1. La6CO3N2 [C2/m]: DFT (r2SCAN) occupation n_5d per La atom 1.6, centre of gravity of the occupied La 5d states with respect to the Fermi energy -2.77 eV, occupation n_4f per La atom 0.2, centre of gravity of the occupied La 4f states with respect to the Fermi energy -2.67 eV, occupation n_2p per C atom 3.1, centre of gravity of the occupied C 2p states with respect to the Fermi energy -1.33 eV
2. TlIn5I6 [C2/m]: r²SCAN+rVV10 occupation n_5p per I atom 5.2, mean energy of the filled iodine 5p states measured from the valence band edge -2.85 eV
3. gamma-diindium triselenide: r²SCAN+rVV10 occupation n_5s per In atom 1.0, mean energy of the filled indium 5s states measured from the valence band edge -5.58 eV, occupation n_5p per In atom 1.6, occupation n_4p per Se atom 4.5, mean energy of the filled selenium 4p states measured from the valence band edge -2.00 eV
4. Ba2AgGa3Al4 [P-4m2]: DFT (r2SCAN) occupation n_4p per Ga atom 2.6, centre of gravity of the occupied Ga 4p states with respect to the Fermi energy -2.72 eV, occupation n_3p per Al atom 2.2, centre of gravity of the occupied Al 3p states with respect to the Fermi energy -2.98 eV
5. MgTi4GaC2 [P-6m2]: DFT (r2SCAN) occupation n_2p per C atom 3.4, centre of gravity of the occupied C 2p states with respect to the Fermi energy -3.45 eV
6. Pd2Pt9Sb [P4/mmm]: DFT (r2SCAN) occupation n_4d per Pd atom 9.3, centre of gravity of the occupied Pd 4d states with respect to the Fermi energy -2.68 eV, occupation n_5d per Pt atom 9.0, centre of gravity of the occupied Pt 5d states with respect to the Fermi energy -3.33 eV, occupation n_5s per Sb atom 1.6, centre of gravity of the occupied Sb 5s states with respect to the Fermi energy -10.52 eV
7. BaAuGaGe2 [I-4m2]: DFT (r2SCAN) occupation n_4p per Ga atom 2.1, centre of gravity of the occupied Ga 4p states with respect to the Fermi energy -4.31 eV, occupation n_4s per Ge atom 1.5, centre of gravity of the occupied Ge 4s states with respect to the Fermi energy -8.72 eV, occupation n_4p per Ge atom 3.1, centre of gravity of the occupied Ge 4p states with respect to the Fermi energy -3.27 eV
8. YPu2I6 [C2/m]: r²SCAN+rVV10 occupation n_4d per Y atom 2.0, occupation n_6d per Pu atom 2.1, occupation n_5f per Pu atom 5.6, centre of gravity of the occupied Pu 5f states with respect to the Fermi energy -0.97 eV, occupation n_5p per I atom 5.1, centre of gravity of the occupied I 5p states with respect to the Fermi energy -4.42 eV